Computed values

DFT (r2SCAN) predicts that Co2BaO4 (space group Cmc21, no. 36) has a cell volume per atom of 15.0 Å³/atom.
r2SCAN+rVV10 predicts that Nb2SeO6 (space group C2/c, no. 15) has a cell volume per atom of 12.8 Å³/atom.
DFT (r2SCAN) gives monoclinic Al2Nd4O9 a cell volume per atom of 15.1 Å³/atom.
DFT (PBEsol) predicts that Ga3V4Ge (space group P4/mmm, no. 123) has a cell volume per atom of 13.6 Å³/atom.